formula; space group; functional; magnetic moment [μB/atom]
Rb3Cu2VCl9; P-3m1; r2SCAN+U+rVV10; 0.2